{"compound": "reaction Ni(CO)* → Ni* + CO* on Al-terminated Ni₂Al₃(10-11)", "method": "rev-vdW-DF2", "Ni-C distance in the transition state (breaking bond) [Å]": 2.59, "magnitude of the transition state's imaginary frequency (rigid slab) [cm-1]": 110, "net Bader charge on the adsorbate in the transition state [e]": -2.45, "zero-point correction to the forward barrier [eV]": -0.05}
{"compound": "dissociation of adsorbed Ni(CH₂CHCH₂)₂ into adsorbed Ni(CH₂CHCH₂) and CH₂CHCH₂ on Si-terminated NiSi₂(111) with 15.6 preadsorbed Ni atoms per nm²", "system": "1.15 nm² surface supercell", "method": "rev-vdW-DF2", "remark": "an earlier saddle may be higher", "Ni-C distance in the transition state (breaking bond) [Å]": 2.80, "magnitude of the transition state's imaginary frequency (rigid slab) [cm-1]": 30, "net Bader charge on the adsorbate in the transition state [e]": -0.33, "zero-point correction to the forward barrier [eV]": -0.01}